With revPBE, we obtain for Hf3AsPS3 (P-6) (remark: doubtful: the cell and its end members may not have kept one structure) a Hf3As2S3–Hf3P2S3 mixing energy (P-62m endmembers as reference) of -1.504 meV atom⁻¹.